Calculated properties

Crystal & Space group & Functional & Result \\
\hline
Ti$_{2}$MnSe$_{2}$S$_{2}$ & C2/m, no. 12 & DFT (r2SCAN) & magnetisation 0.26 T; spin polarisation at Fermi level -98 % \\
Tc$_{3}$GdO$_{12}$ & R3c, no. 161 & DFT (r2SCAN) & magnetisation 0.24 T \\
Pt$_{8}$Fe$_{2}$V & C2/m, no. 12 & DFT (r2SCAN) & magnetisation 0.48 T; spin polarisation at Fermi level -22 % \\
Mn6AlSi & P4/mmm & DFT (r2SCAN) & magnetisation 0.021 T; spin polarisation at Fermi level -15 % \\
HgCu$_{3}$Rb$_{2}$F$_{12}$ & C2/m, no. 12 & DFT (r2SCAN) & magnetisation 0.067 T; spin polarisation at Fermi level 53 % \\
PaTlRbBr$_{6}$ & P$\bar{3}$1c, no. 163 & r2SCAN+rVV10 & magnetisation 0.032 T \\
VMnTe$_{4}$ & P2/m, no. 10 & r2SCAN+rVV10 & magnetisation 0.33 T; spin polarisation at Fermi level 42 % \\
Mn$_{5}$Si & Cmmm, no. 65 & DFT (r2SCAN) & magnetisation 0.31 T; spin polarisation at Fermi level -9 % \\